r²SCAN run on CaAlAsO (P63mc) (remark: signs depend on the cell's orientation) finished: e15 component of the piezoelectric stress tensor = 0.47 C/m², e31 component of the piezoelectric stress tensor = 0.48 C/m², e33 component of the piezoelectric stress tensor = -0.31 C/m²
r²SCAN run on zinc-blende ZnSe (F-43m) (remark: signs depend on the cell's orientation) finished: e14 component of the piezoelectric stress tensor = 0.00 C/m² [experiment: piezoelectric coefficient e14 = 0.045 C/m² (cubic, magnitude only)]
r²SCAN+U and HSE06 run on Ce(HCO2)3 (R3m) (remark: signs depend on the cell's orientation) finished: e15 component of the piezoelectric stress tensor = -0.18 C/m², e22 component of the piezoelectric stress tensor = 0.18 C/m², e31 component of the piezoelectric stress tensor = -0.06 C/m², e33 component of the piezoelectric stress tensor = -0.39 C/m²
r²SCAN run on CaH4C4O6 (C2221) (remark: signs depend on the cell's orientation) finished: e14 component of the piezoelectric stress tensor = 0.03 C/m², e25 component of the piezoelectric stress tensor = 0.12 C/m², e36 component of the piezoelectric stress tensor = -0.11 C/m²
r²SCAN+rVV10 and r²SCAN run on ordered Hg0.5Zn0.5Se (Pmn21) (remark: signs depend on the cell's orientation) finished: e15 component of the piezoelectric stress tensor = 0.23 C/m², e24 component of the piezoelectric stress tensor = -0.29 C/m², e31 component of the piezoelectric stress tensor = 0.26 C/m², e32 component of the piezoelectric stress tensor = -0.21 C/m², e33 component of the piezoelectric stress tensor = -0.07 C/m²
r²SCAN run on LuTa7O19 (P-6c2) (remark: signs depend on the cell's orientation) finished: e22 component of the piezoelectric stress tensor = 0.06 C/m²
r²SCAN run on alpha-LiIO3 (remark: signs depend on the cell's orientation) finished: e14 component of the piezoelectric stress tensor = 0.03 C/m², e15 component of the piezoelectric stress tensor = 0.99 C/m², e31 component of the piezoelectric stress tensor = 0.82 C/m², e33 component of the piezoelectric stress tensor = 1.08 C/m² [experiment: piezoelectric coefficient e15 = 0.85 C/m² (point group 6, single crystal), piezoelectric coefficient e33 = 1.03 C/m² (point group 6, single crystal)]
r²SCAN run on LaScMoO6 (P312) (remark: signs depend on the cell's orientation) finished: e14 component of the piezoelectric stress tensor = -1.10 C/m², e22 component of the piezoelectric stress tensor = 0.79 C/m²
r²SCAN+rVV10 and HSE06 run on Mg2MnSe3 (Imm2) (remark: signs depend on the cell's orientation) finished: e15 component of the piezoelectric stress tensor = -0.22 C/m², e24 component of the piezoelectric stress tensor = 0.21 C/m², e31 component of the piezoelectric stress tensor = -0.19 C/m², e32 component of the piezoelectric stress tensor = 0.21 C/m², e33 component of the piezoelectric stress tensor = 0.00 C/m²
r²SCAN run on half-Heusler HfRhAs (F-43m) (remark: signs depend on the cell's orientation) finished: e14 component of the piezoelectric stress tensor = 0.27 C/m²
r²SCAN run on Ca3Ti2O7 (Imm2) (remark: signs depend on the cell's orientation) finished: e15 component of the piezoelectric stress tensor = -4.23 C/m², e24 component of the piezoelectric stress tensor = -0.63 C/m², e31 component of the piezoelectric stress tensor = -1.00 C/m², e32 component of the piezoelectric stress tensor = -0.37 C/m², e33 component of the piezoelectric stress tensor = -8.16 C/m²
r²SCAN+rVV10 and r²SCAN run on BaAgAuGeSe4 (C2) (remark: signs depend on the cell's orientation) finished: e14 component of the piezoelectric stress tensor = -0.14 C/m², e16 component of the piezoelectric stress tensor = -0.18 C/m², e21 component of the piezoelectric stress tensor = -0.04 C/m², e22 component of the piezoelectric stress tensor = 0.07 C/m², e23 component of the piezoelectric stress tensor = -0.06 C/m², e25 component of the piezoelectric stress tensor = -0.05 C/m²
r²SCAN+rVV10 and r²SCAN run on AgGaTeSe (Cc) (remark: signs depend on the cell's orientation) finished: e11 component of the piezoelectric stress tensor = -0.04 C/m², e12 component of the piezoelectric stress tensor = 0.07 C/m², e13 component of the piezoelectric stress tensor = 0.05 C/m², e15 component of the piezoelectric stress tensor = -0.19 C/m², e24 component of the piezoelectric stress tensor = 0.17 C/m², e26 component of the piezoelectric stress tensor = 0.04 C/m²
r²SCAN run on GaAl2As3 (Cc) (remark: signs depend on the cell's orientation) finished: e11 component of the piezoelectric stress tensor = -0.10 C/m², e12 component of the piezoelectric stress tensor = 0.10 C/m², e13 component of the piezoelectric stress tensor = 0.00 C/m², e15 component of the piezoelectric stress tensor = -0.07 C/m², e24 component of the piezoelectric stress tensor = -0.07 C/m², e26 component of the piezoelectric stress tensor = 0.10 C/m²
r²SCAN+U and HSE06 run on CrSnVO6 (P42nm) (remark: signs depend on the cell's orientation) finished: e15 component of the piezoelectric stress tensor = 0.81 C/m², e31 component of the piezoelectric stress tensor = 1.04 C/m², e33 component of the piezoelectric stress tensor = -0.18 C/m²
r²SCAN run on Cs3(NH3)4F3 (I-43d) (remark: signs depend on the cell's orientation) finished: e14 component of the piezoelectric stress tensor = 0.05 C/m²